First-principles data

crystal & case & theory & remark & NQCC C_Q for ¹⁷O [MHz] & η_Q \\
\hline
InGaZnO4 in the amorphous phase & O atom (bonded to 2 In, 1 Ga and 1 Zn; 3.33 Å from the defect) at an O vacancy holding two H (charge 0; as two H on metals; the missing O was bonded to 1 In, 1 Ga and 1 Zn; nearest metals Ga at 1.9 Å, Zn at 2.3 Å, In at 2.5 Å, Ga at 2.8 Å and Ga at 3.1 Å) & r2SCAN & such values missed their lab check; a learned potential made the glass; includes a lasting rearrangement of the glass & 0.69 & 0.38 \\